unsupported 6-cation-layer HfO₂ (001) slab cleaved from the monoclinic P21/c phase, unpassivated slab, 2×1 in-plane supercell, 2 Dy in place of Hf and 1 missing O per 53 Å², dopants in the second cation plane by r²SCAN+rVV10 (remark: this method missed its lab check; includes a lasting rearrangement of the host) => segregation energy from the film's middle (negative if favorable) -0.344 eV per Dy